## volume diffusion of chlorine in copper
r²SCAN results
remark: this method missed its lab check
Cl_Cu–V_Cu pair migration barrier: 1.16 eV